Q: What does HSE06 (relaxed in HSE06) give for H_i defect in amorphous In-Al oxide, cation ratio In:Al = 2:1 (averaged over sites) (remark: a learned potential made the glass; probably too shallow; leaves out levels buried in the valence band, so may be too shallow)?
A: The occupied Kohn–Sham level of H with respect to the conduction-band bottom at charge -1 is -2.17 eV.